Computed values

r2SCAN+rVV10 predicts that a gain peak (mostly the up-and-down vibration of H bonded to three Mo) in the infrared difference spectrum (after less before, reacting groups only, field normal to the surface, 20 cm-1 line width) of the step H2O → OH* + H* (H2O dissociates at a bond to H) on clean (110) surface of molybdenum (cell area 1.1 nm²) (remark: not checked against measurements; the product may have lower forms) has an IR intensity increase ΔI per cell, as one line of the same peak height of 1.3 km/mol. RPBE on r2SCAN geometries predicts that vacancy-assisted Ti migration in NV (space group P-6m2, No. 187) (substituting for V, as a complex with a vacant V site) (remark: not checked against measurements; activation energies built on it missed their lab check) has an E_m in the (001) plane of 2.45 eV, an upper-bound activation energy for migration in three dimensions of 2.62 eV and an energy of the highest solute–vacancy exchange transition state above the lowest-energy solute–vacancy pair of 1.98 eV. r²SCAN gives H_O in a-InSiO (In:Si = 14:1) (q = +1, H–In = 1.80 Å, nearest O at 2.93 Å from H) (remark: a learned potential made the glass; this method's wavenumbers just missed their lab check) a highest hydrogen mode frequency, harmonic of 1429 1/cm and a Bader charge of the hydrogen atom of -0.43 e. RPBE//r2SCAN+rVV10 gives the etch step (*Ge)(*Si)(*SiCl)GeCl + Cl(g) → (*Si)(*SiCl)GeCl2 + *Ge• (Cl• breaking the Ge-Ge back bond) on Si0.5Ge0.5(100)-(2×1), with one Cl on each dimer atom (at a site where one Ge atom starts bonded to Cl at 2.16, Si at 2.41, Si at 2.47, Ge at 2.44 Å, 1.22 nm² cell) (remark: r2SCAN+rVV10 missed its lab check on barriers; its electronic state is in doubt; one random arrangement of the alloy; other bonds change too; semilocal DFT tends to lower or remove radicals' barriers; the saddle may be that of another motion; without the halogen atom's spin-orbit coupling) a transition state energy with respect to the separated reactants of 0.04 eV. PBEsol ΔSCF on r2SCAN+rVV10 geometries predicts that an N atom (in a molecule with no bond to the surface; bonded to 3 C; accepting an H bond from O; one of 2 alike) of intact adsorbed tetramethylethylenediamine on α-cristobalite SiO2(101) surface with 4.9 single silanol groups per nm² (coverage = 0.61/nm2) (remark: not checked against measurements) has a core-level N 1s binding-energy shift (relative to N bonded to 3 C in gaseous tmeda) of 1.24 eV. r2SCAN on r2SCAN+rVV10 geometries predicts that an N atom (bonded to 2 C and Si) of intact adsorbed SiH(NMe2)3 on fluorinated monoclinic HfO2(-111), with 18.3 F per nm² (coverage 0.76 per nm²) (remark: the surface is metastable, as it has a lower form; a bond of the surface opens) has a Bader atomic charge q(N) in the electronic ground state of -1.57 e, a Bader charge of N with the core hole (hole charge included) of -1.33 e and a Bader electrons gained by the adsorbate upon core-hole creation (overestimates the charge transfer) of 0.10. r²SCAN predicts that an In atom (bonded to 6 O; to 5 O without the defect; 2.96 Å from the defect) at interstitial H (charge -1; as a hydroxyl; nearest metals Ga at 2.3 Å, Ga at 2.5 Å, Ga at 2.5 Å, Ga at 2.6 Å and In at 3.0 Å) in amorphous In-Ga mixed oxide with a molar In-to-Ga ratio of 1:2 (remark: not checked against measurements; a learned potential made the glass; metals trap two of the electrons, and in HSE06 such forms are almost never as stable as charge +1; includes a lasting rearrangement of the glass; without the cell's charged background, about 0.2 eV higher per unit of positive charge; with the core hole its sign may differ) has an initial-state chemical shift of the In 1s binding energy from its mean in the defect-free film of 0.69 eV and an initial-state chemical shift of the In 1s XPS binding energy from the same atom's defect-free value of 0.15 eV. BEEF-vdW on rescaled rev-vdW-DF2 geometries predicts that substitutional Sc at the Mo site 1.2 Å below the Si-terminated (10-11) surface of hexagonal MoSi2 (remark: the same calculation in rev-vdW-DF2 missed its lab check on pure metals) has a substitution energy of Sc for Mo relative to bulk Sc and bulk Mo of -0.27 eV and a segregation energy relative to the equivalent site 4.6 Å below the surface (negative if this site is favored) of -0.85 eV. r2SCAN-D4//ωB97X-D3(BJ) predicts that the reactant-side complex (gas-phase ligand exchange, PtCl2(CO)2 + In(CH3)3 → Pt(CH3)Cl(CO)2 + In(CH3)2Cl) (singlet state) (remark: not checked against measurements) has a H(298 K) − ΣH(free reactants, 298 K) of -32.2 kJ mol⁻¹. HSE06 ΔSCF on r2SCAN+rVV10 geometries gives a C atom (bonded to H and 2 C; one of 3 alike) of intact adsorbed ZrCp(NMe2)3 on hydroxylated m-ZrO2(-111) at a bridging OH coverage of 4.5 nm⁻² (coverage = 0.75/nm2) (remark: not checked against measurements; partly dissociated, with a bond stretched by over 18%; a bond of the surface opens) a C 1s binding energy shift with respect to C bonded to H, 2 C and Zr in the free CpZr(NMe2)3 molecule of -1.69 eV. r²SCAN predicts that a Zn atom (bonded to 4 O at 1.95 to 2.11 Å) in amorphous In-Zn mixed oxide with a molar In-to-Zn ratio of 1:5 (defect-free quenched configuration #4) (remark: such values missed their lab check; a learned potential made the glass) has an electric quadrupole interaction constant C_Q(⁶⁷Zn) of 29.4 MHz and an electric-field-gradient (EFG) asymmetry η of 0.64. DD-PBE0 on HSE06 geometries gives a defect pair of Hf-site Mg and Hf-site Ta in HfO4Zr (space group Pc, No. 7) (polar orthorhombic, layer-by-layer Hf/Zr ordering on (001), defect charge 0, total spin 1/2, defect point group ≈ C1) a net unpaired spin on all hafnium atoms combined of -0.01 electrons, a net unpaired spin on all magnesium atoms combined of 0.00 electrons, a net unpaired spin on all oxygen atoms combined of 1.03 electrons, a net unpaired spin on all tantalum atoms combined of 0.00 electrons and a net unpaired spin on all zirconium atoms combined of -0.02 electrons.